Calculations on Sc3Co2Ga in P4/mmm (under uniaxial strain of -3.6% in the [001] direction) with DFT-HSE06 yield a lowest optical phonon frequency at Γ (imaginary shown as negative) of 117.7 cm^-1.

Calculations on CeMg2Si2-type BaPd2As2 with DFT-r2SCAN yield an electron-phonon resistivity at 300 K of 26.6 μΩ·cm.

With SevenNet-l3i5 (machine-learned potential), we obtain for B4PAs2Sb in R3m (+1% (11-20) biaxial strain) a lowest optical phonon frequency at Γ (imaginary shown as negative) of 79.33 cm^-1.

With DFT-PBEsol, we obtain for HfZr2PbO8 in I-42m a K_0 of 184 GPa.

With DFT-PBEsol, we obtain for Be5STe4 in R3m (+2% (10-10) biaxial strain) (remark: without LO-TO splitting) a highest Γ-point phonon frequency of 568 cm^-1.

Calculations on TaNbCo2Si2 in P-4m2 (-1.5% biaxial strain in the (001) plane) with DFT-r2SCAN yield a static dielectric constant of 29.1.

With DFT-PBEsol, we obtain for Nb4Co in I4/m a K_0 of 196 GPa.

Calculations on HfZr2S4Se2 in P-3m1 with BEEF-vdW yield a conduction-band effective mass of 0.62 mₑ.